Simulation summary

## As₂Cl₄F₆ (P4/n, tetragonal)
r2SCAN+rVV10 results
bulk modulus K: 16 GPa